First-principles data

formula  symmetry  system  functional  remark  mean nearest-neighbor separation [Å]  slab thickness d between the centres of the outermost atoms [Å]  smallest interatomic separation [Å]
Ag-Cu-Zn compound AgCu5Zn4  P4/mmm, no. 123  (110) face, 8.3 Å thick film  DFT (r2SCAN)  doubtful: the cells may differ in a second way, such as a distortion that only some of them made, so their differences needn't come from the stated change  2.519  7.077  2.457
potassium scandium oxide KScO2  P6_3/mmc, no. 194  (11-20) face, 6.4 Å thick film  hybrid DFT (HSE06)  -  2.140  6.235  1.955